Calculated properties

InGaZnO₄ in the amorphous phase, O atom (bonded to 3 Ga; 2.55 Å from the defect) at an O vacancy holding one H (charge -1; as H on metal; the missing O was bonded to 1 In, 1 Ga and 1 Zn; nearest metals In at 1.6 Å, Ga at 1.7 Å, Zn at 2.5 Å, Zn at 2.7 Å and Ga at 3.7 Å) / LAK on r2SCAN geometries (remark: such values missed their lab check; a learned potential made the glass; metals trap two of the electrons, and in HSE06 such forms are almost never as stable as charge +1) / C_Q (e²qQ/h) of ¹⁷O 5.33 MHz